Calculated properties

| formula | system | theory | remark | result |
|---|---|---|---|---|
| amorphous Ga-Zn mixed oxide with a molar Ga-to-Zn ratio of 2:1 | Ga atom (bonded to 5 O at 1.86 to 2.01 Å), melt-quench model no. 1, without defects | HSE06 on r2SCAN geometries | such values missed their lab check; a learned potential made the glass; the sign means little, as η is near 1 | quadrupole coupling C_Q of ⁷¹Ga -14.4 MHz |
| the aqueous cleavage of the Si-Si bond of Si(SiH3)2(OH)-SiH3 (a cluster model of silicon) by HF with HCl | 3 further explicit waters, etchant at 1 mol/L, its parts already together, associative path | ωB97M-V/C-PCM//B3LYP-D4 | this method missed its lab check | Gibbs energy barrier at 25 °C (largest rise from the reactants or any minimum reached first) 129.5 kJ/mol; log10 of the Eyring rate per bond in s⁻¹ (25 °C, 1 mol/L of preassociated etchant) -9.9 |
| α-cristobalite SiO2 (101) with a trimethylsiloxy grafting density of 2.4 nm⁻² and a surface OH density of 2.4 nm⁻² | Ru atom (in O4Ru; bonded to 4 O) of reacted RuO4 (turned into CH3O4Ru (with CH3 from the slab, on Si)), surface coverage 0.61 nm⁻² | r2SCAN on r2SCAN+rVV10 geometries | one of several forms of this termination; other products may be lower | Bader charge of Ru (ground state) 1.91 e |
| gas-phase reaction CH2CO → CH2 + CO | - | r2SCAN-D4//PBE0-D3(BJ) | not checked against measurements | reaction enthalpy at 298 K 346.5 kJ/mol |